Calculated properties

Formula; Symmetry; Theory; Remark; Formation energy from the elements [eV/atom]
Au3Ag; Pmm2, no. 25; DFT (LDA); doubtful: it includes the strain energy of another functional's geometry; 0.00
Ti6ReMoNi4; I4/mmm, no. 139; SOGGA; -; -0.35
CdScSe2; R-3m; DFT-HSE06; -; -1.17
ordered Ge0.1Si0.9; Imm2, no. 44; DFT-PBEsol; -; 0.00